hydroxylated (0001) surface of wurtzite ZnO with 5.6 bridging OH groups per nm², surface Zn atom (bonded to 3 O, and to N of the adsorbate; 0.7 Å below the adsorbate-free surface's top heavy atom) beside the adsorbed product of the step O-H* + Hf(NMe2)4 → O-Hf(NMe2)3* + HNMe2, surface coverage 0.92 nm⁻² by HSE06 ΔSCF on r²SCAN+rVV10 geometries (remark: its lab check passed, but had no case like this; the slab has an unscreened polarization field; the slab's own field lowers the top's lines by roughly 0.2 eV against the substrate's; the product may have lower forms) → Zn 2p3/2 binding energy shift relative to the substrate peak 0.08 eV
cyclo[C(C(C)(CH))CHCHCCHCH] adsorbed on Ru(10-11) by rev-vdW-DF2 → net adsorbate charge (Bader partitioning of the electron density) -1.45 e, adsorption-induced work function change at a coverage of one adsorbate per 0.93 nm² -0.80 eV, highest unscaled harmonic adsorbate frequency ω$_{max}$ 3080 cm⁻¹
Zr at the coincidence interface of Cu(111) with N-terminated TiN(111), one solute atom per 0.66 nm², matched at 4:3 surface cells, rotated by 30°, TiN strained by -2.4% and -2.4% by RPBE (remark: the same calculation in r2SCAN missed its lab check; an idealized interface, with no sites tried inside the TiN; the two sides sheared, so it depends on the coverage) → solute-induced change in the work of separation per solute atom in the Rice-Wang model, solute on the Cu side after fracture (negative = embrittling) 2.79 eV
α-cristobalite SiO$_{2}$(101) terminated by 4.9 non-geminal single silanol groups per nm², reaction O-SiMe2(NMe2)* → O-SiHMe2* + MeN=CH2 (β-hydride elimination; following O-H* + SiMe2(NMe2)2 → O-SiMe2(NMe2)* + HNMe2; the grafted Si is bonded to one O of the surface), surface supercell of 1.63 nm² by ωB97M-V//r²SCAN+rVV10 with a CCSD(T) cluster correction (remark: not checked against measurements) → forward activation energy 3.75 eV, ΔE‡_rev (adsorbed products) 1.73 eV
the transition state in the aqueous oxidation of the Si-Si bond of Si(SiH3)(SnH3)(OH)-SiH3 (a cluster model of SiGeSn) by H2O2, 3 further explicit waters, etchant at 1 mol/L, one-step oxidation; at this point: 2 Si-O bonds form, Si-Si breaks, O-O breaks and 4 H transfers by ωB97M-V/SMD//B3LYP-D4 (remark: probably too high, as this functional overestimates saddles with a long O-O bond) → Si-Si Wiberg bond order (bond to the leaving group) 0.70, IAO charge on the central Si atom 0.52 e, IAO-derived partial atomic charge on the Si being displaced 0.51 e, Wiberg index for the partially formed Si-O bond 0.16
NbCl$_{6}$⁻ (aq), octahedrally coordinated, singlet spin state by B3LYP-D4/C-PCM with no outer waters → maximum harmonic frequency ω$_{max}$ 356 cm⁻¹
an As dangling bond (backed by three Ga) near the interface of HfO2 on GaAs(110), 1.2 Å into the GaAs from interface 2, the lower (110) face of GaAs against HfO2, total charge +1, reaction: among the atoms of As-H + H on an anion, a step that breaks As-H and O-H and forms As-H and As-H by r²SCAN (remark: one path at one site in one model; not checked against measurements) → reactant-state energy relative to the separated neutral dangling bond, H$_{2}$ gas molecule and hole at the top of the GaAs valence band -0.29 eV
elementary step CH$_{3}$I* → CH$_{3}$* + I* on the Ru/Si-terminated (110) surface of RuSi in the CsCl structure type by harmonic transition-state theory on optB88-vdW//rev-vdW-DF2 (remark: the same calculation in rev-vdW-DF2 missed its lab check on barriers) → lg(k$_{fwd}$/s⁻¹) at 200 °C 3.8, lg(k$_{fwd}$/s⁻¹) at 300 °C 5.3, lg(k$_{fwd}$/s⁻¹) at 400 °C 6.4, log10 of the reverse rate constant in s⁻¹ at 300 °C, per site at unit coverages -1.8, log₁₀ of the surface reaction probability per collision from the gas phase at 300 °C -3.2
orthorhombic tritantalum pentanitride, Ti at an interstitial site by HSE (remark: a lower state may be missing; this method missed its lab check on levels) → emission bandwidth at room temperature for hole capture by a center of charge +3 0.53 eV
gas-phase reaction e + RuF3(OH) → RuF2(OH) + F⁺ + 2e by PBE0-D3(BJ)//ωB97X-D3(BJ) (remark: not checked against measurements; a ground state's spin is unsure) → thermodynamic energy threshold E$_{thr}$ at 0 K 20.90 eV
gaseous As(iPr), name: isopropylarsenic by ωB97M-V//ωB97X-D3(BJ) (remark: not checked against measurements) → EA (adiabatic) 0.87 eV
amorphous InGaZnO4, Ga atom (bonded to 4 O; 3.68 Å from the defect) at interstitial H (charge -1; as H on metal; nearest metals Ga at 1.6 Å, Zn at 1.7 Å, In at 2.9 Å, Zn at 3.0 Å and Zn at 3.5 Å) by HSE06 on r²SCAN geometries (remark: such values missed their lab check; a learned potential made the glass; usually not the lowest form at this charge; includes a lasting rearrangement of the glass) → ⁷¹Ga C_Q -17.8 MHz
an O vacancy near the interface of Al2O3 on 4H-SiC(0001), 4.3 Å into the amorphous Al2O3 from interface 2, the C face, (000-1), of 4H-SiC against Al2O3, at a site bonded to 3 Al, Fermi level at the VBM of 4H-SiC, against O2 molecules by r²SCAN (remark: one site in one model; not checked against measurements) → formation energy (q = +1) 4.60 eV, formation energy (q = 0) 5.74 eV
hafnium mononitride in Fm-3m, Pt diffusion by exchange with a vacancy, Hf-site substitutional–vacancy pair, vacancy also on the Hf site by optB86b-vdW on r²SCAN geometries (remark: not checked against measurements) → solute–vacancy binding energy (positive = attractive) 0.63 eV
ZrO$_{2}$/SiO$_{2}$ (IL)/Si(001), O atom (bonded to 1 Si at 1.60 Å and 2 Zr at 2.09 to 2.25 Å; 0.2 Å into the amorphous ZrO2 from the SiO2/ZrO2 interface nearest the channel's lower face) in a stack by PBEsol ΔSCF on HSE06 geometries (remark: atoms' shifts narrowly missed their lab check; one small model of the interface; includes this model's interface dipole) → ΔE$_{B}$(O 1s) relative to the average inside the amorphous SiO$_{2}$ on the upper channel face -0.67 eV, O 1s initial-state shift with respect to the average binding energy in the interior of the amorphous SiO$_{2}$ on top of the channel -0.07 eV, O 1s CLS, final-state part (ref. mean line inside a-SiO$_{2}$ on top channel face) -0.60 eV
Sr-substituted polar orthorhombic Hf$_{0.5}$Zr$_{0.5}$O$_{2}$ with Sr on 9.38% of cation sites and 4.69% of the O sites vacant to compensate it, zero pressure, one Zr$_{15}$Hf$_{14}$Sr$_{3}$O$_{61}$ SQS by HSE (remark: not checked against measurements) → cell length a 5.279 Å, lattice parameter b 5.100 Å, unit-cell edge c 5.154 Å
otherwise H-passivated 4H-SiC(0001) surface with bilayer-high steps, reaction SiCl2(g) → SiCl2* (addition to dangling bonds; the Si atom bridges the two sites) at two neighbouring atoms of a step's edge (bare C and bare C), surface supercell of 2.62 nm² by r²SCAN+rVV10 (remark: not checked against measurements; other bonds change too) → reaction energy ΔE, separated reactants → product -2.60 eV
CH$_{2}$CHCH$_{2}$(ads) on δ-Ni$_{2}$Si(100), Ni termination, axes chosen so that b < a < c, A = 1.05 nm² by r²SCAN+rVV10//rev-vdW-DF2 (remark: not checked against measurements; a forced packing, past saturation) → average formation energy per adsorbate at a coverage of 7.6 nm⁻², relative to gas-phase CH$_{4}$ and H$_{2}$ 3.59 eV
initially clean diamond(100)-(2×1) with symmetric dimers after adsorption of 15.8 H atoms per nm², cell area 1.01 nm² by RPBE//r²SCAN+rVV10 (remark: r2SCAN+rVV10 missed its lab check on level shifts; r2SCAN+rVV10's magnetism here may be an artefact) → modification-induced vacuum level shift, measured against the potential deep inside the slab -2.60 eV
clean W(110), ordered monolayer of the thiol C11H24OS (R-SH → RS* + ½ H2, R = 11-hydroxyundecyl), molecules packed at 4.72 per nm², 1 to a cell by rev-vdW-DF2 (remark: this kind of calculation missed its lab check; such changes were mostly too negative) → work function shift relative to the uncoated surface -2.98 eV
fluorinated silica glass (SiOF) at 7 at.% F (simulated as Si$_{36}$F$_{8}$O$_{68}$), reaction Si-F + NH3 → Si-NH2 + HF of one molecule with one Si-F bond, at one 1.58 Å bond picked for a low transition state, with the attacked Si bonded to F at 1.58, O at 1.60, O at 1.61 and O at 1.62 Å, and the leaving F to Si at 1.58 Å, the 2nd of 2 such by r²SCAN on r²SCAN+rVV10 geometries (remark: the same calculation in r2SCAN+rVV10 missed its lab check on reaction energies; the glass is a bond-switching model) → reaction energy (relative to the gas-phase molecule and pristine glass, by-product in the gas phase, negative if exothermic) 0.82 eV
otherwise hydrogen-terminated Si(110) surface, reaction F* + H* → HF(g) (recombinative desorption) at two bonded surface atoms (Si-F and Ge-H), simulation cell of area 1.25 nm² by HSE06-D3(BJ)//r²SCAN+rVV10 with a CCSD(T) cluster correction (remark: not checked against measurements) → ΔE$_{rxn}$ (to separated products) 2.85 eV, reaction energy (to the adsorbed products, before desorption) 2.68 eV, energy of desorption of the volatile reaction product 0.17 eV
Al atom inserted into amorphous Ti$_{42}$Si$_{8}$N$_{50}$, seeded in the largest open-volume sites and relaxed, site-averaged by r²SCAN (remark: a learned potential made the glass) → atoms-in-molecules (AIM) charge on Al in its relaxed site 2.37 e, volume of the Bader basin of Al at its resting site 4.7 Å^3, local moment on the Al atom at its resting site 0.0 μB, distance from Al to its nearest neighbor at rest 1.86 Å
elemental silicon, substitutional Au paired with H at an interstitial site, spin magnetic moments of 2 and 1 μB in charge states 0 and -1, respectively by HISS (remark: the spin is unsure; one vibration describes it poorly; such barriers missed their lab check, and real ones can be far lower) → activation barrier for capture of an electron at charge 0, Marcus model 0.17 eV
Rh(hfac) adsorbed on Rh(111), hfac: hexafluoroacetylacetonate by rev-vdW-DF2 → maximum C-F bond length within the adsorbate 1.36 Å
0.5 ML O(3-fold hollow)/Mo(110)-(2×1), surface Mo atom (bonded to O and 10 Mo, and to C and Ru of the adsorbate; 1.2 Å below the adsorbate-free surface's top heavy atom; one of 2 alike) beside reacted tricarbonyl(1,3-cyclohexadiene)ruthenium (split into C8H8O2Ru (on Mo and O) and CO (on Mo)), surface coverage 0.89 nm⁻² by r²SCAN on r²SCAN+rVV10 geometries (remark: other products may be lower) → Bader charge on Mo in the ground state 0.41 e, Mo Bader charge (core-hole state, incl. hole charge) -0.07 e, full span of initial-state Mo 3d5/2 XPS shifts within the set of like atoms (highest − lowest) 0.26 eV
the gas-phase dissociation MoO2(OMe) → MoO(OMe) + O by r²SCAN-D4//ωB97X-D3(BJ) (remark: not checked against measurements) → ΔE$_{diss}$(0 K) 6.54 eV
zinc-blende aluminium phosphide, Zr on the Al site by HSE (remark: this method missed its lab check on levels) → emission bandwidth at room temperature for hole capture by a center of charge 0 0.23 eV
interface between SiO$_{2}$ and Si(001), Si dangling bond (backed by three Si, a model of the Pb1 centre) with added OH near the interface, z = 0.7 Å into Si, with z = 0 at interface 2 by HSE (remark: one site in one model) → net spin moment, q = 0 0.00 μB
aluminium nitride, antisite N on the Al sublattice, spin magnetic moments of 1 and 2 μB in charge states -1 and -2, respectively by r²SCAN (remark: from an extrapolated curve; such values missed their lab check) → relaxation energy in charge state -2, from the equilibrium geometry of charge state -1 3.51 eV
polar Pca2₁ phase of HfO$_{2}$ with 12.5 cat.% Ti, (111) layer strained biaxially by -2%, random alloy modelled by a single Hf$_{28}$Ti$_{4}$O$_{64}$ SQS, no domain walls, long axis as 1 and polarization direction as 3, fluorite taken as the nonpolar reference by DFT-LDA (remark: not checked against measurements) → elastic stiffness C$_{44}$ 94 GPa, elastic stiffness C$_{55}$ 107 GPa, elastic stiffness C$_{66}$ 150 GPa
reaction Co(CH3CH(CH2)CH3)Cl* + H* → CoCl* + CH3CH(CH3)CH3* on Al/Co-terminated CoAl(110) by optB88-vdW//rev-vdW-DF2 (remark: this method puts whole depositions too far uphill; the program warned about an electronic state) → reaction energy at infinite separation of the adsorbed species -0.34 eV